Simulation summary

r2SCAN gives orthorhombic Pd<sub>2</sub>CuP [Pnma] a unscreened plasma energy of free electrons of 3.67 eV, a least unscreened plasma energy over polarisations of 3.10 eV, a lowest plasmon of 16.75 eV, a plasmonic quality −ε1/ε2 at 633 nm of 0.15, a sunlight absorbed by an opaque piece of 43 % and a daylight through a 10 nm film of 32 %.
r2SCAN gives rhombohedral La<sub>3</sub>Rh<sub>7</sub>Ir<sub>2</sub> [R-3m] a width of hyperbolic range of 0.00 eV and a mean interband ε2 from 800 to 2500 nm of 54.
r2SCAN predicts that scheelite-type yttrium arsenate has a calculated least direct gap of 4.91 eV.
HSE06 gives monoclinic PtGeS<sub>4</sub> [C2/m] a calculated band gap of 1.95 eV.